DFT results

Formula; Space group; Case; Theory; Remark; Result
(2×1) reconstruction of clean Si(001); -; reaction H2O(g) → OH* + H* (dissociative adsorption) at facing atoms of two dimer rows (bare Si and bare Si), 2.36 nm² cell; RPBE//r2SCAN+rVV10; "r2SCAN+rVV10 missed its lab check on barriers; a state with two lone dangling bonds may have a lower, spin-polarized form"; "transition-state energy above the adsorbed reactants 0.79 eV; relative energy of the TS (separated reactants = 0) 0.34 eV; reverse activation energy 2.07 eV"
(110) surface of molybdenum with a 2×1 superstructure of oxygen in threefold hollows at half-monolayer coverage; -; "O atom (bonded to C, and to 2 Mo of the surface; one of 2 alike) of intact adsorbed tricarbonyl(1,3-cyclohexadiene)ruthenium, coverage 0.89 per nm²"; RPBE ΔSCF on r2SCAN+rVV10 geometries; "its lab check passed, but had no case like this; a bond of the surface opens"; O 1s binding energy (referenced to the Fermi level, calibrated to one measured line) 531.48 eV
TiO2(001) (anatase, hydroxylated, terminal OH at 4.7 nm⁻²); -; "O atom (in CH3O3S; bonded to S, and to Ti of the surface; one of 2 alike) of reacted MeSO3H (split into CH3O3S (on Ti) and H (on O)), coverage 0.78 per nm²"; HSE06 ΔSCF on r2SCAN+rVV10 geometries; "not checked against measurements; the real surface's full reconstruction is left out; other products may be lower"; core-level shift (CLS) of O 1s with respect to O bound to S in the free methanesulfonic acid molecule -0.68 eV
pristine p(2×2)-reconstructed Si0.5Ge0.5(100) slab with tilted dimers after O adsorption at 0.8 per nm²; -; removal of one surface atom as SiO(g), 1.23 nm² cell; HSE06//r2SCAN+rVV10; "not checked against measurements; a rebuilt layer, which a real surface needn't reach; an upper bound; one random arrangement of the alloy"; lowest removal energy found among the sites, with any ligands supplied by the surface 3.94 eV
clean β-Si3N4(10-10) slab; -; Si atom (bonded to 4 Cl) of intact adsorbed SiCl4, coverage 0.76 per nm²; r2SCAN+rVV10; at best metastable, as a reacted form is lower; "shortest Si–Cl bond length 1.98 angstrom; longest Si-Cl bond distance 2.14 angstrom; vertical position with respect to the top non-H surface atom prior to adsorption 3.5 angstrom"
gallium(III) arsenide (GaAs); -; vacancy-tin pair (Vac_{Ga}–Sn_{Ga}), charge -1, spin 1/2, about C1 symmetry, nucleus: As with 4 Ga at 2.45 to 2.48 Å, 4.07 Å from the atom with the most spin, the higher in isotropic coupling's size of 2 such; HSE06; "probably depends on the cell's size; sensitive to the k-mesh"; "quadrupole coupling constant e²qQ/h of ⁷⁵As 13.2 MHz; EFG asymmetry (Vxx − Vyy)/Vzz 0.56; net spin within the atom's Voronoi cell 0.047 electrons; net s-electron spin within the atom's projector augmented-wave sphere 0.001 electrons; integrated p spin density inside the atomic PAW sphere 0.028 electrons"
gold (Au); Fm-3m; nitrogen interstitial (N_{i}), under 1 bar of N2, if no compound forms; r2SCAN+rVV10 on rescaled r2SCAN geometries; the same calculation in r2SCAN missed its lab check on heats of solution; "log10 of the equilibrium concentration of dissolved N in atoms per host atom at 100 °C -55.1; log10 of the equilibrium concentration of dissolved N in atoms per host atom at 400 °C -32.4; log10 of the equilibrium concentration of dissolved N in atoms per host atom at 800 °C -21.8"
bare bixbyite Y2O3(111); -; "surface Y atom (bonded to 5 O, and to Cl of the adsorbate; 1.3 Å below the adsorbate-free surface's top heavy atom; one of 2 alike) beside intact adsorbed MoO2Cl2, coverage 0.52 per nm²"; PBEsol ΔSCF on r2SCAN+rVV10 geometries; "its lab check passed, but had no case like this; partly dissociated, with a bond stretched by over 18%; its calibration, in a metal, may not carry over; at best metastable, as a reacted form is lower; less sure for a transition metal in a compound"; binding energy Eb of the yttrium 3d5/2 level with respect to the vacuum level of the surface without adsorbates (calibrated to one measured line) 160.88 eV
amorphous SiO2 with 4.1 Si-CH3 per nm²; -; one impact of a neutral 25 eV Kr atom, incident along the normal, aimed at a point 0.1 Å from the highest Si atom, on a line that passes 1.28 Å from H 1.7 Å above the top and 1.40 Å from C 0.8 Å above the top, slab at 0 K, depths below the host's highest atom, negative above it; r2SCAN molecular dynamics; "the total energy wasn't well conserved; one trajectory, not a mean; a learned potential made the glass"; "net potential-energy increase ΔEp after 50.8 fs 11.42 eV; net potential-energy increase ΔEp after 82.3 fs 12.28 eV; net potential-energy increase ΔEp after 163.6 fs 12.93 eV; net potential-energy increase ΔEp after 199.9 fs 12.25 eV; net potential-energy increase ΔEp after 234.9 fs 11.43 eV; net potential-energy increase ΔEp after 302.2 fs 8.80 eV"
ZnF2(110); -; top Zn atom (originally bonded to 5 F) carrying 2 PMe3, 1.65 nm² cell; r2SCAN+rVV10; a state may be metastable; "Bader charge of the Zn atom 1.05 e; total Bader charge of the ligands 0.67 e; outward displacement Δz of the zinc atom 2.79 angstrom; shortest Zn–surface bond length 1.92 angstrom; number of bonds still linking the Zn atom to the surface 2"
zinc(II) oxide (ZnO); -; copper-aluminum pair (Cu_{Zn}–Al_{Zn}), charge +1, Cs symmetry, local vibrational mode: the highest of 7, mainly a stretch of O-Al; r2SCAN; its lab check passed, but had no case like this; "harmonic wavenumber 716 cm^-1; harmonic wavenumber after ¹⁶O → ¹⁸O isotopic substitution of one oxygen atom 1.77 Å from the defect's aluminum 696 cm^-1"
Rh(cyclo[C(CH2)CHCHCHCH])(cyclohexa-1,3-diene) on Rh(100); -; chd: 1,3-cyclohexadiene; rev-vdW-DF2; "this method missed its lab check; an adsorbate's ring lies on the surface, and has nearly left its metal; some starts fell apart, so it may be short-lived"; formation energy, ΔE_form, using solid Rh, CH4 gas and H2 gas as references 8.72 eV